* m-HfO<sub>2</sub>, complex formed by Si at the Hf position and W at the Hf position, charge -1, spin 1/2, about C1 symmetry, nucleus: W with 7 O at 2.04 to 2.18 Å, part of the defect and with the most spin: HSE06 hybrid DFT (remark: transition-metal guests' couplings missed their lab check; may be spin-contaminated; the orbital term is left out, and may be large; the isotropic part lacks core polarization; in a test radical the isotropic part was over 25% off the all-electron value) ¹⁸³W anisotropic HFCC (A∥ − A<sub>iso</sub>)/2 -18.5 MHz
* ZrHfO<sub>4</sub> in Pc, complex formed by La at the Zr position and W at the Hf position, polar orthorhombic phase, Hf and Zr in alternate (001) planes, charge 0, spin 1/2, about C1 symmetry, nucleus: W with 7 O at 1.85 to 2.28 Å, part of the defect and with the most spin: PBEsol on HSE06 geometries (remark: transition-metal guests' couplings missed their lab check; the orbital term is left out, and may be large; the isotropic part lacks core polarization) ¹⁸³W anisotropic HFCC (A∥ − A<sub>iso</sub>)/2 -33.6 MHz